Within rev-vdW-DF2//r2SCAN+rVV10, the etch step (*O)SiF3 + ClF3(g) → *OClF2 + SiF4(g) (ClF3 breaking the last Si-O back bond; once the site has reacted with 2 HF) on amorphous SiO₂ with a surface F coverage of 4.1 nm⁻² (reacting Si initially has nearest neighbors F at 1.56, 1.57 and 1.57 Å and O at 1.60 Å and loses its bond to the one at 1.60 Å, 1.45 nm² cell) (remark: not checked against measurements; a better way to the gas may need less; one patch of a glass that a learned potential made; one site of one small amorphous model; the surface is metastable, as it has a lower form) is found to have a desorption energy of the gas-phase product of 0.32 eV.
The etch step (*N)2(*NH)SiF + HF(g) + H2O(g) → (*N)(*NH)SiF2 + *NH + H2O(g) (HF breaking the Si-N back bond (to *N), with H2O as the proton's relay) on β-Si3N4(0001) with 6.0 F and 6.0 NH per nm² (1.50 nm² cell) was studied in r2SCAN+rVV10 (remark: not checked against measurements; a better way to the gas may need less), where its desorption energy of the gas-phase product equals 0.47 eV.